DFT results

CoPd2 (Cmcm), 90° spin spiral | DFT-PBEsol | magnetic moment per atom 0.00 μB/atom
CdAl4P4S (R3m) | PBE0-1/3 | calculated band-gap energy 3.69 eV
HfMo2VO8 (C222) | PET-OMat-S (machine-learned potential) (remark: not the ground state) | min. optical phonon freq. at Γ (imag. as negative) 117.8 cm⁻¹
PdNi2AuIn2 (Cmmm) | PBEsol+DMFT | largest persistent d-electron local moment in the paramagnet 0.135 μ_B | maximum instantaneous local moment of a d shell 0.995 μ_B | quasiparticle mass enhancement 1.423
Co5PtNi2 (I4/mmm) | EAM (force field) (remark: without LO-TO splitting) | top zone-centre optical mode 304 cm⁻¹
NaLiRaSnSe4 (I-4), -2.4% biaxial strain in the (001) plane | DFT-r2SCAN | volume 28.9 Å^3/atom
TiMoN (I41md), -1% uniaxial strain along [110] | DFT-PBEsol | calculated band-gap energy 0.00 eV
CmPd3 (Pm-3m) | DFT-HSE06 | volume 17.8 Å^3/atom